First-principles data

[DFT (LDA)] fcc Rn: onset of strong absorption (10 per μm) = 5.409 eV, reflectance at 589 nm = 6.026 %, refractive index at 589 nm = 1.651, extinction coefficient at 589 nm = 0.000, refractive index at 193 nm = 2.151, extinction coefficient at 193 nm = 0.341
[DFT-PBEsol] Na₂GeMoN₄ (space group I4̄): mean electron mass = 0.68 m_e
[DFT-PBEsol] Ag2Te2S (space group C2/m): density of states within about 0.2 eV of the Fermi level = 0.428 states/eV per atom
[MN12-SX] inverse perovskite Sr₃GeO (space group Pnma), at 2 gigapascals: theoretical smallest direct gap = 0.732 eV, median energy of the optical transitions = 2.824 eV
[SevenNet-0 (machine-learned potential)] Ni₂AgIn₄ (space group R3̄m): volume = 20.1 Å³/atom
[DFT (r2SCAN)] Ga5As2Sb3 (space group R3m), -0.75% biaxial strain in the (0001) plane: lattice constant a = 4.180 Å, lattice constant c = 51.76 Å, density = 5.493 g/cm³, mean distance to the nearest neighbour = 2.526 Å, shortest distance from Sb to its first shell of neighbours = 2.596 Å, longest distance from Sb to its first shell of neighbours = 2.658 Å
[hybrid DFT (HSE06)] BaMgAg₂V₂O₈ (space group P3̄): theoretical smallest direct gap = 4.660 eV
[DFT-PBEsol] BAl₄P₄As (space group I4̄): lowest optical phonon at the zone centre (negative if imaginary) = 138.5 cm⁻¹, mean electronic relative permittivity = 9.682, long-wavelength refractive index (mean over directions) = 3.112
[MACE-MPA-0 (machine-learned potential)] LiCd2GaS4 (space group I-4), on the lattice of LiCd2GaSe4: shear modulus (Hill average) = 18.10 GPa, Young's modulus (Hill average) = 42.51 GPa, elastic constant C11 = 38.78 GPa, elastic constant C12 = 14.04 GPa, elastic constant C13 = 13.51 GPa, elastic constant C33 = 36.30 GPa
[hybrid DFT (HSE06)] corundum-type V2O3 (space group R-3c) (remark: doubtful: it includes the strain energy of another functional's geometry): energy of formation = -2.81 eV/atom; vs measured: formation enthalpy -1218.8 kJ/mol, or -2.5264 eV/atom (hexagonal, 298 K)
[HSE06+D3] ScSF (space group Pmmn) (remark: doubtful): hole mass (harmonic mean over directions) = 0.590 m_e
[HSE06+D3(BJ)] AsSb (space group P2₁/m): density of states within about 0.2 eV of the Fermi level = 0.122 states/eV per atom
[CHGNet 0.3.0 (machine-learned potential)] CoN (cobalt mononitride) (space group F4̄3m), +1% (110) biaxial strain: volume = 9.6 Å³/atom
[LC-ωPBE] C₄H₆N₂Se₄ (space group P1̄), at 1 gigapascals: theoretical smallest direct gap = 5.815 eV
[DFT-PBEsol] CaCdNb₄O₁₂ (space group C2/m): volume = 12.8 Å³/atom
[DFT (r2SCAN)] AlB₅N₆ (space group P3m1), -2.4% (101̄0) biaxial strain: energy relative to the unstrained cell = 23.16 meV/atom, mean in-plane stress, positive in tension = -23.85 GPa
[optB88-vdW] PdB (space group Cmcm): density of states within about 0.2 eV of the Fermi level = 0.387 states/eV per atom, mean Fermi velocity = 5.264 10⁵ m/s
[DFT-PBEsol] BaPtPb₃ (space group I4mm) (remark: doubtful): density of states within about 0.2 eV of the Fermi level = 0.360 states/eV per atom
[DFT (r2SCAN)] Sn₂BiSbTe₅ (space group P1), P1 site ordering, fraction of unlike pairs = 33%: energy of formation = -0.19 eV/atom
[r²SCAN+D4] Cs₂UO₂Cl₄ (caesium uranyl chloride) (space group C2/m), +2.25% (001) biaxial strain: lowest optical phonon at the zone centre (negative if imaginary) = 39.35 cm⁻¹, mean electronic relative permittivity = 2.754, long-wavelength refractive index (mean over directions) = 1.660; vs measured: unstrained Cs2UO2Cl4 (C2/m): refractive index 1.695 (at 589 nm, greatest principal value)
[MVS] NbPt2S4Te2 (space group C2/m), on the lattice of VPt2S4Te2: density of states within about 0.2 eV of the Fermi level = 0.597 states/eV per atom
[MACE-MPA-0 (machine-learned potential)] Ti₅WCu₄ (space group P4/mmm): energy of formation = -0.06 eV/atom
[MACE-MPA-0 (machine-learned potential)] Mg₅Hf₃ (space group I4/mmm): volume = 22.0 Å³/atom
[DFT (r2SCAN)] Y₂Pd₂O₅ (space group P4₂/m): elastic constant C13 = 104.5 GPa, elastic constant C33 = 342.5 GPa, elastic constant C44 = 31.14 GPa, Poisson's ratio (Hill average) = 0.357, longitudinal speed of sound in a polycrystal = 5.671 km/s, transverse speed of sound in a polycrystal = 2.675 km/s